Computed values

- non-crystalline In2O3, In atom (bonded to 4 O and 1 H; to 5 O without the defect; 1.60 Å from the defect) at an O vacancy holding one H (charge +1; as H on metal; the missing O was bonded to 3 In; nearest metals In at 1.6 Å, In at 2.2 Å, In at 2.4 Å, In at 3.1 Å and In at 3.8 Å): HSE06 on r²SCAN geometries (remark: such values missed their lab check, which had only other elements; a learned potential made the glass; includes a lasting rearrangement of the glass) C_Q (e²qQ/h) of ¹¹⁵In 232 MHz
- amorphous In-Ga-Zn oxide (In:Ga:Zn = 4:2:3), In atom (bonded to 5 O at 2.06 to 2.20 Å), defect-free, quenched sample 1: HSE06 on r²SCAN geometries (remark: such values missed their lab check, which had only other elements; a learned potential made the glass) C_Q (e²qQ/h) of ¹¹⁵In -218 MHz